Computed values

According to r²SCAN+rVV10 shifted to the HSE06 gap, Fr2AuOH (space group P21/m) has a refractive index at 589 nm at 47° to the c axis of 2.16, a n(589 nm) at 28° from the a axis of 2.22 and a refractive index along the b axis at 589 nm of 2.22.

According to r²SCAN shifted to the HSE06 gap, BeAm2Si2O7 (space group P-421m) has a RI at 589 nm (polarization ⊥ c) of 2.23 and a real part of the refractive index for E ∥ c at 589 nm of 2.05.

According to r²SCAN+U shifted to the HSE06 gap, FeScO3 (space group Pnma) has an index of refraction for a-polarized light (589 nm) of 2.39, a refractive index along the b axis at 589 nm of 2.28 and a real part of the refractive index for E ∥ c at 589 nm of 2.34.

According to r²SCAN+rVV10 shifted to the HSE06 gap, UCl3·7H2O (space group P-1) has a refractive index at 589 nm at 3° to the c axis of 1.62, a n(589 nm) at 37° from the a axis of 1.65 and a refractive index at 589 nm for light polarized at 35° to b of 1.67.

According to r²SCAN+rVV10 shifted to the HSE06 gap, RbOsOCl4 (space group C2/m) has a refractive index n for 589 nm light polarised nearly normal to the b–c plane of 2.14, a refractive index at 589 nm at 7° to the c axis of 2.22 and a refractive index along the b axis at 589 nm of 5.78.

According to r²SCAN+U shifted to the HSE06 gap, CaMn3(P2O7)2 (space group P21/c) has a refractive index along the b axis at 589 nm of 1.68, a refractive index n for 589 nm light polarised nearly normal to the b–c plane of 1.69 and a refractive index at 589 nm at 7° to the c axis of 1.69.

According to r²SCAN+U shifted to the HSE06 gap, Li4Mn3Fe(BO3)4 (space group P1) has a refractive index at 589 nm at 18° to the c axis of 1.73, a n(589 nm) at 53° from the a axis of 1.77 and a refractive index at 589 nm for light polarized at 22° to b of 1.77.

Measurements on MnSe (Fm-3m) find a refractive index of 2.83 (extrapolated to infinite wavelength) and a refractive index of 2.83 (long-wavelength limit, n infinity). According to r²SCAN shifted to the HSE06 gap, manganese(II) selenide (space group P63mc) has a RI at 589 nm (polarization ⊥ c) of 2.50 and a real part of the refractive index for E ∥ c at 589 nm of 2.53.

According to r²SCAN shifted to the HSE06 gap with spin–orbit coupling, Li2IBr (space group P3m1) has a RI at 589 nm (polarization ⊥ c) of 1.78 and a real part of the refractive index for E ∥ c at 589 nm of 1.79.

According to r²SCAN shifted to the HSE06 gap with spin–orbit coupling, Tl2PbI2Cl2 (space group I4/mmm) has a RI at 589 nm (polarization ⊥ c) of 2.54 and a real part of the refractive index for E ∥ c at 589 nm of 2.94.

According to r²SCAN+rVV10 shifted to the HSE06 gap, C16H15Cl2NO2S (space group P-1) has a refractive index at 589 nm at 21° to the c axis of 1.71, a refractive index at 589 nm for light polarized at 29° to b of 1.75 and a n(589 nm) at 33° from the a axis of 1.96.

According to r²SCAN shifted to the HSE06 gap, Na2Ag2HfSe4 (space group C2/m) has a refractive index at 589 nm normal to the ab plane of 2.80, a refractive index along the b axis at 589 nm of 3.04 and an index of refraction for a-polarized light (589 nm) of 3.54.